DFT results

vacancy-mediated diffusion of substitutional Si paired with a vacancy on the Ru sublattice along the Σ3 (112)[11̄0] symmetric tilt boundary of CsCl-type RuAl by RPBE (remark: not checked against measurements; the defect's lowest form includes an antisite, and might come apart) => point-defect segregation energy from bulk RuAl (negative if exothermic) -1.27 eV